{"compound": "amorphous Si3N4 with 4.3 NH2 and 4.3 NH per nm²", "system": "reaction Ru(tmm)(CO)3 → Ru(tmm)(CO)2* + CO (Ru(tmm)(CO)3 = tricarbonyl(trimethylenemethane)ruthenium) at a full inhibitor layer of methanesulfonic acid (bound by MeSO3H + NH2* → CH3SO3* + NH3; 3.4 per nm²), less one molecule per cell,, 1.16 nm² cell, gas at 10 Pa", "method": "transition-state theory on optB88-vdW//r2SCAN+rVV10", "remark": "not checked against measurements; an unconfirmed saddle; its edge-sharing tetrahedra may be unusually reactive; one patch of a glass that a learned potential made; the slab has a lower form; with estimated vibrations", "common logarithm of the forward reaction rate coefficient (per second, from the adsorbed state) at 250 °C": -4.3}